Computed values

[HSE06+D3] ZrP2O6F2 [P-3m1]: calculated band gap Eg = 6.09 eV
[r2SCANh] Rb2Lu4Cu4S9 [C2/m]: calculated band gap Eg = 1.90 eV
[r2SCAN+U] ZrVF6 [Fm-3m]: calculated band gap Eg = 2.37 eV
[hybrid DFT (HSE06)] Ca4H6O [P63mc]: calculated band gap Eg = 4.21 eV
[DFT (r2SCAN)] Mg2ZnSe2S [Cmc21]: calculated band gap Eg = 3.13 eV
[DD-r2SCANH] P4S6 [P21/m]: calculated band gap Eg = 3.50 eV
[hybrid DFT (HSE06)] Cs2Li2GeO4 [P-1]: calculated band gap Eg = 5.32 eV
[G0W0 with spin-orbit coupling] BaIn2Te2S2 [Cccm]: calculated band gap Eg = 2.94 eV
[hybrid DFT (HSE06)] galena (PbS) [Fm-3m]: calculated band gap Eg = 0.80 eV [experiment: band gap 0.42 eV (NaCl type, 300 K, direct)]
[hybrid DFT (HSE06)] ZnSc2O4 [Fd-3m]: calculated band gap Eg = 4.88 eV
[hybrid DFT (HSE06)] Ag2S3 [Fdd2]: calculated band gap Eg = 2.23 eV
[r2SCAN+U] VO(SeO3) [P21/c]: calculated band gap Eg = 1.71 eV
[hybrid DFT (HSE06)] Cs2Te2 [Pbam]: calculated band gap Eg = 1.83 eV
[an optimally tuned hybrid with spin-orbit coupling] spinel CdAl2O4: calculated band gap Eg = 5.70 eV
[DFT (r2SCAN)] Mn3Co4Al [Im-3m]: calculated band gap Eg = 0.00 eV
[hybrid DFT (HSE06)] LuBi2O4Br [P4/mmm]: calculated band gap Eg = 2.38 eV